crystal & symmetry & theory & result \\
\hline
Rh18Zn11B8 & P4/mbm & r2SCAN & rhodium 4d density of states at the Fermi energy per eV per rhodium atom 0.37; zinc 3d density of states at the Fermi energy per eV per zinc atom 0.009; boron 2p density of states at the Fermi energy per eV per boron atom 0.12 \\
Hf2MnZn6 & P-3m1 & r2SCAN & hafnium 5d density of states at the Fermi energy per eV per hafnium atom 1.33; manganese 3d density of states at the Fermi energy per eV per manganese atom 0.60; zinc 3d density of states at the Fermi energy per eV per zinc atom 0.016 \\
CsZn3F9 & P6/mmm & r2SCAN & zinc 3d density of states at the Fermi energy per eV per zinc atom 0.50; fluorine 2p density of states at the Fermi energy per eV per fluorine atom 0.35 \\
Ba4AuIn & C2/c & r2SCAN & barium 5d density of states at the Fermi energy per eV per barium atom 0.88; gold 5d density of states at the Fermi energy per eV per gold atom 0.028; indium 5s density of states at the Fermi energy per eV per indium atom 0.024; indium 5p density of states at the Fermi energy per eV per indium atom 0.93 \\